- BiSbTe3 (P2/m), Nb_Bi center, ordered alloy: r2SCAN+rVV10 (remark: the spin is unsure) number of unpaired electrons in the +2 charge state 0.0, number of unpaired electrons in the +1 charge state 1, number of unpaired electrons in the 0 charge state 2, number of unpaired electrons in the -1 charge state 3, Nb local moment for q = +1 (PAW sphere) 0.83 Bohr magnetons, Nb local moment for q = 0 (PAW sphere) 1.36 Bohr magnetons
- ordered In0.25Al0.75P (P-43m), Sn_Al center, ordered alloy: r2SCAN number of unpaired electrons in the +1 charge state 0.0, number of unpaired electrons in the 0 charge state 1